Simulation summary

Q: What does r²SCAN give for ordered Ge0.4375Si0.5625 in P1, #1?
A: The me* at 11° from [101] is 0.26 m0, the electron effective mass at 21° from the a axis is 0.28 m0 and the electron effective mass at 15° from the normal to the ac plane is 0.30 m0.

Task: estimate the r²SCAN+rVV10 result for Tl2Ce2TiS6 in C2/m, #12.
Answer: electron effective mass along the c axis 1.9 m0, electron effective mass along [010] 4.2 m0 and electron effective mass perpendicular to the bc plane 7.2 m0

Q: What does r²SCAN+rVV10 give for Fe(BC4N4)2·2H2O in I-42d, #122?
A: The ab-plane effective electron mass is 33 m0 and the electron effective mass along the c axis is 42 m0.

Task: estimate the r²SCAN result for Rb2PbP2O7 in C2/c, #15.
Answer: electron effective mass at 6° from the normal to the bc plane 0.85 m0, electron effective mass along [010] 1.1 m0 and electron mass 6° off the c-axis 3.3 m0

Q: What does r²SCAN+rVV10 give for Sr2Ca3As4 in P2_1/c, #14?
A: The electron effective mass along [010] is 0.51 m0, the electron mass 4° off the c-axis is 0.68 m0 and the electron effective mass at 4° from the normal to the bc plane is 6.7 m0.

Q: What does r²SCAN+U give for Sr2BiFeO5 in Cmc21?
A: The electron effective mass along [010] is 21 m0, the electron effective mass along a is 30 m0 and the electron effective mass along the c axis is 34 m0.

Task: estimate the r²SCAN+U result for KLiMnO2 in C2/m, #12.
Answer: me* at 4° from [10−1] 0.48 m0, electron effective mass along [010] 0.51 m0 and electron effective mass me* at 21° from the (001) normal 0.53 m0

Task: estimate the r²SCAN+rVV10 result for ordered GeTe0.75Se0.25 in P2/c, #13.
Answer: me* at 14° from [10−1] 0.043 m0, me* at 14° from [101] 0.34 m0 and electron effective mass along [010] 1.2 m0

Q: What does r²SCAN+rVV10 give for Hg3PaSe2Br6 in C2/m, #12?
A: The electron effective mass at 7° from the normal to the bc plane is 11 m0.

Q: What does r²SCAN+rVV10 give for RbCaBr2Cl in P4/mbm, #127?
A: The ab-plane effective electron mass is 0.39 m0 and the electron effective mass along the c axis is 0.40 m0.

Task: estimate the r²SCAN result for BaPr2PtO5 in P4/mbm, #127.
Answer: ab-plane effective electron mass 0.67 m0 and electron effective mass along the c axis 0.87 m0

Task: estimate the r²SCAN result for Zn2InSbO6 in C2/c.
Answer: electron effective mass along [010] 0.26 m0, electron effective mass along [10−1] 0.26 m0 and electron effective mass me* at 21° from the (001) normal 0.28 m0